Q: What does RPBE//rev-vdW-DF2 give for the reaction SiH4* → SiH3* + H* on Ni/Si-terminated NiSi(111) precovered with 1.3 (Cp) per nm² (slab area 1.54 × 10⁻¹⁴ cm² per cell) (remark: not checked against measurements; an adsorbed state may be short-lived)?
A: The surface reaction energy ΔE, each adsorbate in its own cell is -1.31 eV.

Q: What does rev-vdW-DF2 give for the band of the antisymmetric C-H stretch of CH3 bonded to Si (4 modes per cell) at the reacting site after the step O-H* + SiMe3Cl → O-SiMe2Cl* + CH4 on OH-terminated α-cristobalite SiO2(101) with 4.9 single Si-OH groups per nm² (computational cell 1.6 nm² in area) (remark: such values missed their lab check in r2SCAN+rVV10; the product may have lower forms)?
A: The harmonic band position averaged over modes with intensities as weights is 3023 cm⁻¹.